Within the study of a magnetic slab (r²SCAN), hexagonal MnFeGa in P6₃/mmc, #194 is found to have a rise of the most magnetic element's moment at the face of 0.29 μB.
quaternary Heusler MnCoRhSn in F-43m, #216 was studied in the study of a magnetic slab (r²SCAN), where its rise of the most magnetic element's moment at the face equals 0.27 μB.
MnFeGa2 in P4/mmm was studied in the study of a magnetic slab (r²SCAN), where its rise of the most magnetic element's moment at the face equals 0.43 μB.
Heusler Co₂MnSi was studied in the study of a magnetic slab (r²SCAN), where its rise of the most magnetic element's moment at the face equals 0.53 μB.
MnFeSi in P3m1 was studied in the study of a magnetic slab (r²SCAN), where its rise of the most magnetic element's moment at the face equals 1.44 μB.
Within the study of a magnetic slab (r²SCAN), monoclinic BaMn₂Ru₄O₁₁ in C2/c, #15 is found to have a rise of the most magnetic element's moment at the face of -0.17 μB.
Within the study of a magnetic slab (r²SCAN), cubic Mn₂FeRh in F-43m, #216 is found to have a rise of the most magnetic element's moment at the face of 0.34 μB.